Ga2SeSTe in Cc (+1.5% shear strain between [010] and [001]) was studied in DFT-PBEsol, where its energy at which optical absorption first reaches 10 per micrometre equals 2.318 eV, its reflectivity R(λ = 589 nm) equals 30.89 %, its index of refraction at 589 nm equals 3.487, its k (589 nm) equals 0.224, its index of refraction at 193 nm equals 1.811 and its k (193 nm) equals 2.066. ordered ZnInAsSe<sub>0.5</sub>S<sub>0.5</sub> in #6 (+1.12% shear deformation between [100] and [010]) was studied in PBE0, where its energy at which optical absorption first reaches 10 per micrometre equals 3.197 eV, its reflectivity R(λ = 589 nm) equals 24.28 %, its index of refraction at 589 nm equals 2.938, its k (589 nm) equals 0.112, its index of refraction at 193 nm equals 2.476 and its k (193 nm) equals 2.539. PtN2O2 in R-3m was studied in r2SCAN+D3(BJ), where its energy at which optical absorption first reaches 10 per micrometre equals 2.577 eV, its reflectivity R(λ = 589 nm) equals 20.15 %, its index of refraction at 589 nm equals 2.629, its k (589 nm) equals 0.000, its index of refraction at 193 nm equals 1.926 and its k (193 nm) equals 0.893. double perovskite strontium aluminum tantalate (uniaxial ε_[110] = +2%, ε<sub>⊥</sub> = 0) was studied in TPSSh, where its energy at which optical absorption first reaches 10 per micrometre equals 5.269 eV, its reflectivity R(λ = 589 nm) equals 11.90 %, its index of refraction at 589 nm equals 2.053, its k (589 nm) equals 0.000, its index of refraction at 193 nm equals 1.753 and its k (193 nm) equals 1.251. Au2CdGeS4 in Pmn21 was studied in DFT-r2SCAN, where its energy at which optical absorption first reaches 10 per micrometre equals 2.656 eV, its reflectivity R(λ = 589 nm) equals 24.76 %, its index of refraction at 589 nm equals 2.958, its index of refraction at 193 nm equals 2.195 and its k (193 nm) equals 1.660. Within DFT-HSE06, 2H delafossite CuO<sub>2</sub>Y ((0001) in-plane biaxial strain of -3%) is found to have an energy at which optical absorption first reaches 10 per micrometre of 4.210 eV, a reflectivity R(λ = 589 nm) of 11.41 %, an index of refraction at 589 nm of 2.020, a k (589 nm) of 0.000, an index of refraction at 193 nm of 1.654 and a k (193 nm) of 0.702. Within DFT-HSE06, AsLi<sub>2</sub>O<sub>4</sub>Y in #10 is found to have an energy at which optical absorption first reaches 10 per micrometre of 4.510 eV, a reflectivity R(λ = 589 nm) of 15.64 %, an index of refraction at 589 nm of 2.308, a k (589 nm) of 0.000, an index of refraction at 193 nm of 2.311 and a k (193 nm) of 1.369. Within r2SCANh, BaCu3InS4 in Ama2 is found to have an energy at which optical absorption first reaches 10 per micrometre of 2.878 eV, a reflectivity R(λ = 589 nm) of 23.39 %, an index of refraction at 589 nm of 2.871, a k (589 nm) of 0.067, an index of refraction at 193 nm of 2.553 and a k (193 nm) of 1.580. Within r2SCAN+D3(BJ), F<sub>8</sub>InNb in #38 is found to have an energy at which optical absorption first reaches 10 per micrometre of 5.509 eV, a reflectivity R(λ = 589 nm) of 6.455 %, an index of refraction at 589 nm of 1.681, a k (589 nm) of 0.000, an index of refraction at 193 nm of 2.154 and a k (193 nm) of 0.354. CuInO<sub>3</sub>Pb<sub>2</sub>S in #129 was studied in vdW-DF-cx, where its energy at which optical absorption first reaches 10 per micrometre equals 1.644 eV, its reflectivity R(λ = 589 nm) equals 29.29 %, its index of refraction at 589 nm equals 3.135, its k (589 nm) equals 0.798, its index of refraction at 193 nm equals 1.746 and its k (193 nm) equals 2.013. Cd8S6TeSe in Pm was studied in B3LYP, where its energy at which optical absorption first reaches 10 per micrometre equals 3.609 eV, its reflectivity R(λ = 589 nm) equals 18.13 %, its index of refraction at 589 nm equals 2.483, its k (589 nm) equals 0.008, its index of refraction at 193 nm equals 2.334 and its k (193 nm) equals 1.254. LaF3 in P63/mmc was studied in DFT (LDA), where its energy at which optical absorption first reaches 10 per micrometre equals 6.543 eV, its reflectivity R(λ = 589 nm) equals 7.676 %, its index of refraction at 589 nm equals 1.766, its k (589 nm) equals 0.000, its index of refraction at 193 nm equals 2.258 and its k (193 nm) equals 0.045. In experiments on LaF3 (P-3c1), the refractive index is 1.6 (single crystal, at 550 nm, birefringent). La<sub>2</sub>O<sub>5</sub>Se<sub>2</sub>Ti<sub>2</sub> in #139 was studied in B3PW91, where its energy at which optical absorption first reaches 10 per micrometre equals 3.413 eV, its reflectivity R(λ = 589 nm) equals 19.91 %, its index of refraction at 589 nm equals 2.611, its k (589 nm) equals 0.011, its index of refraction at 193 nm equals 2.192 and its k (193 nm) equals 1.825. Within DFT-PBEsol, InN<sub>5</sub>Sc<sub>2</sub>Y<sub>2</sub> in #44 is found to have an energy at which optical absorption first reaches 10 per micrometre of 1.672 eV, a reflectivity R(λ = 589 nm) of 33.17 %, an index of refraction at 589 nm of 3.480, a k (589 nm) of 0.871, an index of refraction at 193 nm of 2.396 and a k (193 nm) of 1.820. Within DFT-r2SCAN, perovskite cadmium titanate in #62 (under uniaxial strain of -0.8% in the [001] direction) is found to have an energy at which optical absorption first reaches 10 per micrometre of 3.032 eV, a reflectivity R(λ = 589 nm) of 21.50 %, an index of refraction at 589 nm of 2.729, a k (589 nm) of 0.000, an index of refraction at 193 nm of 1.837 and a k (193 nm) of 1.145. Within DFT-PBEsol, Al<sub>2</sub>Mg<sub>3</sub>P<sub>4</sub> in #15 (P = 6 GPa) is found to have an energy at which optical absorption first reaches 10 per micrometre of 2.525 eV, a reflectivity R(λ = 589 nm) of 35.62 %, an index of refraction at 589 nm of 3.955, a k (589 nm) of 0.139, an index of refraction at 193 nm of 1.191 and a k (193 nm) of 2.833.